[DFT-HSE06] Ga2AsSb (R-3m) (remark: doubtful: it includes the strain energy of another functional's geometry): formation enthalpy = 0.00 eV atom⁻¹
[DFT-r2SCAN] ilmenite-type ZnGeO3 (R-3), -2.4% biaxial strain in the (0001) plane: strain perpendicular to the (0001) plane = 1.836 %
[BEEF-vdW] orthorhombic HRhS2 (Pmn2_1), under biaxial strain of +1% in the (010) plane: mean atomic volume = 17.5 Å^3/atom
[DFT-r2SCAN] tetragonal Mg3IrAu2 (P4/mmm): formation enthalpy = -0.53 eV atom⁻¹
[HSE06+D3(BJ)] trigonal NbPt2Se3Te3 (P3m1): formation enthalpy = -0.46 eV atom⁻¹
[DFT-HSE06] hexagonal K2HfH6 (P-62m): formation enthalpy = -0.39 eV atom⁻¹
[DFT-r2SCAN] ZnS (P3m1), +0.8% biaxial strain in the (0001) plane: static dielectric constant κ = 8.6 [measured: unstrained ZnS (ZnS type): static permittivity = 8.3]
[DFT-r2SCAN] cubic TiNiCuIn (F-43m): mean atomic volume = 14.4 Å^3/atom
[DFT-HSE06] Mg2CdZnS4 (I-42m): Debye temperature from elastic constants = 313.9 K
[r²SCAN+rVV10] In5As2PSO2 (Pmm2): mean atomic volume = 25.3 Å^3/atom
[PET-MAD-S 1.6 (machine-learned potential)] rhombohedral Ba4CaSe5 (R-3m), shear strain of +1.12% between the [0001] and [1-100] directions: strain-induced change in total energy = 0.447 meV atom⁻¹, shear stress τ = 0.367 GPa
[SevenNet-0 (machine-learned potential)] hexagonal La2GaAl2Ge (P-6m2), under biaxial strain of +0.5% in the (0001) plane: mean atomic volume = 24.3 Å^3/atom